DFT results

C12H20CoN2O12 (C2/m) (at 1 GPa) was studied in rVV10, where its longest center-to-vertex distance in the C coordination polyhedron equals 1.504 Å and its change in cell volume equals -4.475 %.

C18H10Cl2O2S2 (P-1) (at 4.5 gigapascals) was studied in r2SCAN+D3(BJ), where its longest center-to-vertex distance in the C coordination polyhedron equals 1.481 Å and its change in cell volume equals -16.03 %.

Within r2SCAN+D3(BJ), CFI3 (Pnma) (at 1.5 gigapascals) is found to have a longest center-to-vertex distance in the C coordination polyhedron of 1.353 Å and a change in cell volume of -10.69 %.

Within DFT (r2SCAN), CGeLaZn2 (Cmcm) (biaxial ε∥ = +1.6%, (001) plane) is found to have a longest center-to-vertex distance in the C coordination polyhedron of 1.974 Å and a lattice strain Δd/d0 of the (001) planes of -1.317 %.

C7H10N2O2 (P-1) (at 4 gigapascals) was studied in r2SCAN+D3(BJ), where its longest center-to-vertex distance in the C coordination polyhedron equals 1.528 Å and its change in cell volume equals -15.19 %.

Within HSE06+D3, CH3N3O2S (P-1) is found to have a longest center-to-vertex distance in the C coordination polyhedron of 1.090 Å.

C16H6Cl2N4 (P21/c) (at 6 gigapascals) was studied in r2SCAN+D3(BJ), where its longest center-to-vertex distance in the C coordination polyhedron equals 1.482 Å and its change in cell volume equals -19.50 %.

CGeSi2 (Pmc21) (biaxial ε∥ = -1%, (100) plane) was studied in DFT (r2SCAN), where its longest center-to-vertex distance in the C coordination polyhedron equals 1.990 Å and its lattice strain Δd/d0 of the (100) planes equals 0.423 %.

Within DFT-PBEsol, CO6Si2 (C2) (biaxial ε∥ = +0.5%, (001) plane) is found to have a longest center-to-vertex distance in the C coordination polyhedron of 1.390 Å and a lattice strain Δd/d0 of the (001) planes of -0.282 %.

Within r2SCAN+D3(BJ), C6H4S4 (P21/c) (at 6 gigapascals) is found to have a longest center-to-vertex distance in the C coordination polyhedron of 1.344 Å and a change in cell volume of -19.57 %.

ordered Si2.5Ge0.5C2 (Imm2) (uniaxial strain ε = -2% along [100]) was studied in DFT (r2SCAN), where its longest center-to-vertex distance in the C coordination polyhedron equals 1.954 Å and its ⟨ε⊥⟩ equals 0.427 %.

Within DFT-PBEsol, ordered Ge0.5Si3.5C (Imm2) is found to have a longest center-to-vertex distance in the C coordination polyhedron of 2.016 Å.

C8H8BrNSe2 (P21) (at 2 gigapascals) was studied in r2SCAN+D3(BJ), where its longest center-to-vertex distance in the C coordination polyhedron equals 1.446 Å and its change in cell volume equals -11.89 %.

C3MoTaTi2 (P-1) (biaxial ε∥ = -0.5%, (010) plane) was studied in DFT (r2SCAN), where its longest center-to-vertex distance in the C coordination polyhedron equals 2.234 Å and its lattice strain Δd/d0 of the (010) planes equals 0.336 %.

Within DFT (r2SCAN), Ru2Nb2C3 (C2/m) (+1% biaxial strain in the (010) plane) is found to have a longest center-to-vertex distance in the C coordination polyhedron of 2.261 Å and a lattice strain Δd/d0 of the (010) planes of -0.773 %.

Within HSE06+D3, C12H14N4O2 (P21/c) (at 4.5 GPa) is found to have a longest center-to-vertex distance in the C coordination polyhedron of 1.443 Å and a change in cell volume of -16.22 %.